Computed values

[transition-state theory on optB88-vdW//r²SCAN+rVV10] bare TiN(100), reaction Ru(EtCp)(NC4H4) → C11H12NRu* + H* (by C-H scission, on the surface's metal atoms; Ru(EtCp)(NC4H4) = (ethylcyclopentadienyl)(pyrrolyl)ruthenium) at a full inhibitor layer of butanethiol (bound by BuSH → C4H9S* + ½ H2; 5.6 per nm²), 1.78 nm² cell, gas at 10 Pa (remark: not checked against measurements; a structure isn't fully relaxed; from a constrained structure, not a true saddle; the inhibitors move aside, over an unknown barrier; the reference layer relaxed to a lower form; with estimated vibrations): log10 of the reaction probability per collision (250 °C) = -59.9
[RPBE//r²SCAN+rVV10] bare Mo(110) surface, reaction C2H5O* → C2H5* + O* at a full inhibitor layer of ethanol (bound by EtOH → C2H5O* + ½ H2; 5.9 per nm²), lateral cell area: 1.54 nm² (remark: r2SCAN+rVV10 missed its lab check on layers' densities and losses; the reference surface relaxed to a lower form; the top and products are at different molecules of the layer): activation barrier = 0.86 eV
[rev-vdW-DF2//r²SCAN+rVV10] bare Cu(111) surface, reaction [C8H17O3P]H* + RuO4 → [C8H17O3P]RuO3(OH)* at a full inhibitor layer of octylphosphonic acid (bound by OctPO3H2 → PC8H18O3* + ½ H2; 5.4 per nm²), less one molecule per cell,, lateral cell area: 1.48 nm² (remark: not checked against measurements; the reference layer relaxed to a lower form): reaction energy (from the separated reactants to the adsorbed products) = -1.48 eV
[transition-state theory on HSE06-D3(BJ)//r²SCAN+rVV10] hydroxylated monoclinic HfO2(-111) slab with a terminal OH density of 2.3 nm⁻² and a bridging OH density of 2.3 nm⁻², tetrakis(dimethylamido)hafnium adsorbed on a full inhibitor layer of aniline (bound by aniline + OH* → C6H6N* + H2O; 4.6 per nm²), less one molecule per cell,, lateral cell area: 1.31 nm² (remark: not checked against measurements; with estimated vibrations): Arrhenius activation energy of molecular desorption (250 °C) = 0.69 eV, log10 of the rate constant of molecular desorption in s⁻¹ (150 °C) = 10.8, log10 of the rate constant of molecular desorption in s⁻¹ (250 °C) = 12.4
[transition-state theory on optB88-vdW//r²SCAN+rVV10] bare W(110) surface, HfCl4 adsorbed on a full inhibitor layer of aniline (bound by aniline → C6H6N* + ½ H2; 2.7 per nm²), less one molecule per cell,, 10 Pa gas pressure, 1.48 nm² cell (remark: not checked against measurements; with estimated vibrations): log10 of the equilibrium fractional coverage by the intact molecule, ignoring reactions (250 °C) = 0.0
[optB88-vdW//r²SCAN+rVV10] dried a-SiO2 with strained, exposed Si sites and 1.4 free OH/nm², bis(ethylcyclopentadienyl)ruthenium adsorbed on a full inhibitor layer of aniline (bound by aniline → C6H6N* + H*; 1.4 per nm²), less one molecule per cell,, lateral cell area: 1.45 nm² (remark: not checked against measurements; crowded by its periodic images; one patch of a glass that a learned potential made; the slab has a lower form): molecular adsorption energy (negative if bound) = -1.39 eV
[transition-state theory on rev-vdW-DF2//r²SCAN+rVV10] amorphous MoO3 with 4.1 × 10¹⁴ OH/cm² (model of Mo native oxide), reaction O-[C4H12NSi]* + MoO2Cl2 → O-MoOCl2(O[C4H12NSi])* at a full inhibitor layer of bis(dimethylamino)dimethylsilane (bound by SiMe2(NMe2)2 + H* → SiC4H12N* + C2H7N; 2.0 per nm²), 10 Pa gas pressure, 1.46 nm² cell (remark: not checked against measurements; one patch of a glass that a learned potential made; the product can fall back, so it assumes a further step that takes 1 s; with estimated vibrations): log10 of the net rate per site in s⁻¹, ignoring competing reactions (250 °C) = -10.9, log10 of the net rate per site in s⁻¹, ignoring competing reactions (400 °C) = -11.1, log10 of the net rate per site in s⁻¹, ignoring competing reactions (550 °C) = -11.6
[transition-state theory on r²SCAN+rVV10] bare Ru(0001) surface, reaction [C8H17S]* + HfCl4 → Cl* + [C8H17S]HfCl3 at a full inhibitor layer of 1-octanethiol (bound by OctSH → C8H17S* + ½ H2; 5.7 per nm²), less one molecule per cell,, 10 Pa gas pressure, 1.57 nm² cell (remark: not checked against measurements; from a constrained structure, not a true saddle; the products lie above the transition state; the reference layer relaxed to a lower form; the top may be a constrained point on the way into the layer; with estimated vibrations): log10 of the net rate per site in s⁻¹, ignoring competing reactions (150 °C) = -20.3, log10 of the net rate per site in s⁻¹, ignoring competing reactions (250 °C) = -15.1, log10 of the net rate per site in s⁻¹, ignoring competing reactions (350 °C) = -11.6
[transition-state theory on HSE06-D3(BJ)//r²SCAN+rVV10] amorphous Si3N4, surface groups: 4.3 NH2/nm² + 4.3 NH/nm², reaction [C8H18O3P]* + Mo(CO)6 → [C8H18O3P]Mo(CO)5* + CO at a full inhibitor layer of octylphosphonic acid (bound by OctPO3H2 + NH2* → PC8H18O3* + NH3; 4.3 per nm²), 10 Pa gas pressure, 1.16 nm² cell (remark: not checked against measurements; from a constrained structure, not a true saddle; its edge-sharing tetrahedra may be unusually reactive; one patch of a glass that a learned potential made; the slab has a lower form; with estimated vibrations): Arrhenius activation energy of the reaction from the adsorbed state (250 °C) = 4.84 eV, log10 of the rate constant of the reaction from the adsorbed state in s⁻¹ (250 °C) = -34.4, log10 of the reaction probability per collision (250 °C) = -46.9
[optB88-vdW//r²SCAN+rVV10] bare NiSi(010), in the setting Pnma, whose b is the shortest axis, tetrakis(dimethylamido)hafnium adsorbed, 1.13 nm² cell (remark: not checked against measurements; crowded by its periodic images; the slab has a lower form): molecular adsorption energy (negative if bound) = -3.14 eV